Computed values

- organosilicate glass (SiCOH) with CH2 as a quarter of its bridges (modelled as Si32C16O48H32), reaction Si-C + H2O → Si-OH + H-C of one molecule with one Si-C bond, at one 1.86 Å bond picked as typical, with the attacked Si bonded to 2 O and 2 C, and the leaving C to 2 H and 2 Si at angles of 108°, 110° and 118° to the bond: PBE0-D3(BJ) on r2SCAN+rVV10 geometries (remark: the same calculation in r2SCAN+rVV10 missed its lab check on reaction energies; the glass is a bond-switching model) net reaction energy E_rxn (reference: molecule in vacuum and empty glass matrix, negative values favorable) -0.23 eV
- bare Mo(110) surface, reaction MoO2(acac)2 → MoO(acac)2* + O* (MoO2(acac)2 = bis(acetylacetonato)dioxomolybdenum), 1.54 nm² supercell: r2SCAN+rVV10 (remark: not checked against measurements; a structure isn't fully relaxed; other bonds change too) reaction energy to the adsorbed products relative to the separated reactants (annealed surface) -7.48 eV
- CH3CO* decomposition to CH3* + CO* on an Ni-terminated δ-Ni2Si(100) slab with axes labelled so that b < a < c: rev-vdW-DF2 (remark: not checked against measurements) reaction energy E_rxn, non-interacting separate adsorbates -0.44 eV
- reaction Ti(C6H6)2* → Ti(cyclo[CCHCHCHCHCH])(C6H6)* + H* on Al-terminated γ-TiAl(110): rev-vdW-DF2 (remark: this method puts whole depositions too far uphill) reaction energy E_rxn, non-interacting separate adsorbates -1.11 eV
- hydrogenated amorphous silicon, with 10% H (modelled as H12Si108), reaction Si-H + HF → Si-F + H2 of one molecule with one Si-H bond, at one 1.49 Å bond picked for a low transition state, with the attacked Si bonded to H at 1.49, H at 1.49, Si at 2.30 and Si at 2.30 Å, and the leaving H to Si at 1.49 Å, the 1st of 2 such: r2SCAN on r2SCAN+rVV10 geometries (remark: the same calculation in r2SCAN+rVV10 missed its lab check on reaction energies; a learned potential made the glass; some cells of the glass have a lower form) reaction energy (relative to the gas-phase molecule and pristine glass, by-product in the gas phase, negative if exothermic) -0.98 eV
- hydroxylated α-Al2O3 substrate, (0001) face, bridging OH site density 15.3 nm⁻², reaction OH* + EtSH → SEt* + H2O (surface group's replacement), 1.37 nm² surface cell: rev-vdW-DF2//r2SCAN+rVV10 (remark: not checked against measurements; the product isn't quite the equation's) reaction energy after desorption of the gaseous product, relative to the separated reactants 2.22 eV, pre-desorption reaction energy, from separated reactants to adsorbed products 1.36 eV, ΔE_des of the gaseous product 0.87 eV
- the reaction SiBr2Cl2* → SiBr2Cl* + Cl* on Si/Ti-terminated C54-TiSi2(131) (axes a < b < c): r2SCAN+rVV10//rev-vdW-DF2 (remark: not checked against measurements) reaction energy E_rxn, non-interacting separate adsorbates -2.71 eV
- amorphous HfO2, reaction Hf-O + HBr → Hf-Br + H-O of one molecule with one Hf-O bond, at one 2.17 Å bond picked for a low transition state, with the attacked Hf bonded to 7 O, and the leaving O to 4 Hf at angles of 101°, 106° and 130° to the bond: r2SCAN on r2SCAN+rVV10 geometries (remark: the same calculation in r2SCAN+rVV10 missed its lab check on reaction energies; a learned potential made the glass; other bonds change too; the search is unsure in glasses with a metal; the molecule splits at another bond first; the attacked bond doesn't fully break) net reaction energy E_rxn (reference: molecule in vacuum and empty glass matrix, negative values favorable) 1.62 eV
- CH3C(O)CHCHCHCH* + O* → CH2C(O)CHCHCHCH* + OH* on Rh(111): rev-vdW-DF2 (remark: not checked against measurements) reaction energy E_rxn, non-interacting separate adsorbates 0.02 eV
- conversion of surface-bound Al(CH3)3Cl and WOCl3 into surface-bound Al(CH3)2Cl and WO(CH3)Cl3 on W(110): rev-vdW-DF2 (remark: this method puts whole depositions too far uphill; a bond is so stretched that an adsorbate may be little more than its pieces) reaction energy E_rxn, non-interacting separate adsorbates 0.85 eV
- (CH3)3CN_ads → CH3C(CH2)(CH3)N_ads + H_ads on silicon-terminated TaSi2(10-12): RPBE//rev-vdW-DF2 (remark: not checked against measurements) reaction energy E_rxn, non-interacting separate adsorbates -0.21 eV
- decomposition of surface-bound Ni(CH2CHCH2)2 to surface-bound Ni(CH2CHCH2)(CH2CHCH) and hydrogen adatom on Ni(111): optB88-vdW//rev-vdW-DF2 (remark: this method puts whole depositions too far uphill) reaction energy E_rxn, non-interacting separate adsorbates -0.47 eV
- α-cristobalite SiO2(101) with 4.9 single silanols per nm², reaction O-Ta(NMe2)4* + H → O-Ta(NMe2)3* + HNMe2 (ligand's removal by a hydrogen atom; following O-H* + Ta(NMe2)5 → O-Ta(NMe2)4* + HNMe2; the grafted Ta is bonded to one O of the surface), 1.63 nm² cell: HSE06-D3(BJ)//r2SCAN+rVV10 with a ωB97M-V cluster correction (remark: not checked against measurements; other bonds change too) reaction energy after desorption of the gaseous product, relative to the separated reactants -1.05 eV, pre-desorption reaction energy, from separated reactants to adsorbed products -2.08 eV, ΔE_des of the gaseous product 1.03 eV
- the reaction PF3* → PF2* + F* on Ru/Si-terminated CsCl-type RuSi(110): optB88-vdW//rev-vdW-DF2 (remark: not checked against measurements) reaction energy E_rxn, non-interacting separate adsorbates -0.08 eV
- decomposition of surface-bound CFCOH to surface-bound CFCO and hydrogen adatom on Ru(0001): rev-vdW-DF2 (remark: not checked against measurements) reaction energy E_rxn, non-interacting separate adsorbates -0.26 eV
- Si(100)(2×1)-Cl, one Cl atop each dimer atom, etch step Cl(g) → Cl (on its neighbour Si), with the surface's Ge-Si (the named bond) parted (the first reaction of Cl• near the Ge-Si dimer bond of (*Si)2(*SiCl)GeCl; Ge in place of the reacting Si atom), 1.18 nm² surface cell: r2SCAN+rVV10 (remark: not checked against measurements; the path was followed in a higher electronic state; without the halogen atom's spin-orbit coupling) reaction energy referenced to the separated reactants -1.71 eV
- the reaction CH2CCCHCH2CHC* → CCHCH2CHC* + CH2C* on Ir(111): optB88-vdW//rev-vdW-DF2 (remark: not checked against measurements) reaction energy E_rxn, non-interacting separate adsorbates -0.91 eV
- RuH2(PF3)2* → RuH2(PF3)* + PF3* on Al-terminated RuAl(100) with 7.4 preadsorbed Al atoms/nm², surface cell area 1.07 nm²: rev-vdW-DF2 (remark: this method puts whole depositions too far uphill) reaction energy E_rxn, non-interacting separate adsorbates 0.21 eV
- H transfer from N2H4* to iPr-amd* to form HiPr-amd* and NH2NH* on Cu(111), HiPr-amd: N,N'-diisopropylacetamidine, iPr-amd: N,N'-diisopropylacetamidinate: RPBE//rev-vdW-DF2 (remark: not checked against measurements) reaction energy E_rxn, non-interacting separate adsorbates -0.13 eV
- Si0.5Ge0.5(100)-(2×1), with one H on each dimer atom, reaction Si-H* + SiMe3(NMe2) → Si-NMe2* + SiHMe3 (SiMe3(NMe2) = (dimethylamino)trimethylsilane), 1.22 nm² cell: HSE06-D3(BJ)//r2SCAN+rVV10 (remark: not checked against measurements; one random arrangement of the alloy) reaction energy from the separated reactants to the adsorbed products -0.51 eV, overall energy change of reaction from isolated reactants to isolated products -0.15 eV, gaseous product desorption energy 0.36 eV
- amorphous Si3N4 with surface densities of 4.3 NH2 and 4.3 NH per nm², reaction N-H* + MoCl5 → N-MoCl4* + HCl at a full inhibitor layer of benzotriazole (bound by benzotriazole + NH2* → C6H4N3* + NH3; 3.4 per nm²), 1.16 nm² supercell: HSE06-D3(BJ)//r2SCAN+rVV10 (remark: not checked against measurements; its edge-sharing tetrahedra may be unusually reactive; one patch of a glass that a learned potential made; other bonds change too; the slab has a lower form) overall energy change of reaction from isolated reactants to isolated products 0.59 eV
- *Sc(CH3)Br2 + *H → *ScBr2 + *CH4 on the mixed Al/Sc-terminated Al3Sc(111) surface: rev-vdW-DF2 (remark: this method puts whole depositions too far uphill) reaction energy E_rxn, non-interacting separate adsorbates 0.08 eV
- surface reaction CH3NC(CH3)NCH_ads → CH3NC(CH3)NC_ads + H_ads on CoSi(100), Co/Si termination: r2SCAN+rVV10//rev-vdW-DF2 (remark: not checked against measurements; the slab's lower magnetic state isn't used) reaction energy E_rxn, non-interacting separate adsorbates 0.59 eV
- CH2CH* → C2H2* + H* on the Al-terminated θ-CuAl2(001) surface: optB88-vdW//rev-vdW-DF2 (remark: not checked against measurements) reaction energy E_rxn, non-interacting separate adsorbates 0.81 eV